DFT results

Formula & Space group & Theory & Energy separation between the VBM and the opposite-spin valence band edge [eV] \\
\hline
HfO2 & Pbcn & a calculation of effective masses (r2SCAN on HSE06's structure, without spin-orbit coupling) & 0.00 \\